{"formula": "Pt2PdTe4Se2", "sg": "#8", "xc": "PET-OMat-S (machine-learned potential)", "remark": "doubtful: it includes the strain energy of another functional's geometry", "energy of mixing from Pt2PdTe6 and Pt2PdSe6 in the P-31m structure [meV/atom]": 9.708}